Computed values

Q: What does r²SCAN give for GeSiS3 (P1, #1)?
A: The density is 2.51 g/cm3, the energy relative to competing phases is 39 meV per atom and the E_coh is 4.00 eV atom⁻¹.

Q: What does r²SCAN+rVV10 give for MgZn7Se8 (F-43m, #216)?
A: The density is 5.05 g/cm3, the energy relative to competing phases is 12 meV per atom and the E_coh is 3.10 eV atom⁻¹.

Task: estimate the r²SCAN result for BaLa2O4 (Cmcm).
Answer: density 6.18 g/cm3, energy relative to competing phases 40 meV per atom and E_coh 6.42 eV atom⁻¹

Q: What does r²SCAN give for SrLa2Cu2O7 (I4/mmm, #139)?
A: The density is 6.68 g/cm3, the energy relative to competing phases is 13 meV per atom and the E_coh is 5.50 eV atom⁻¹.

Q: What does r²SCAN give for CuZn32Se32 (R3m)?
A: The density is 5.27 g/cm3, the energy relative to competing phases is 44 meV per atom, the E_coh is 2.82 eV atom⁻¹ and the D(EF) is 0.06 per eV per atom.

Task: estimate the r²SCAN result for Mg3Ni3Al2 (P4/mmm, #123).
Answer: density 4.27 g/cm3, energy relative to competing phases 47 meV per atom, E_coh 3.65 eV atom⁻¹ and D(EF) 0.41 per eV per atom

Q: What does r²SCAN+rVV10 give for Ba3BiO5 (C2, #5)?
A: The density is 6.63 g/cm3, the energy relative to competing phases is 40 meV per atom and the E_coh is 4.96 eV atom⁻¹.

Task: estimate the r²SCAN result for Tb2Co2I (P63/mmc, #194).
Answer: density 7.99 g/cm3, energy relative to competing phases -47 meV per atom and D(EF) 0.44 per eV per atom